First-principles data

PW91 run on TaZrCu [I4mm, no. 107] finished: electronic density of states near the Fermi level (within about 0.2 eV) = 0.931 states/eV per atom
optB86b-vdW run on W2Mo2BP [P21], +1.5% uniaxial strain along [100], other dimensions held finished: electronic density of states near the Fermi level (within about 0.4 eV) = 0.563 states/eV per atom